Calculated properties

According to PBEsol+SOC, Ca₂PoTe (space group P4/mmm) has an E_mix (ref. CaPo and CaTe, both Fm3̄m) of 7.362 meV atom⁻¹.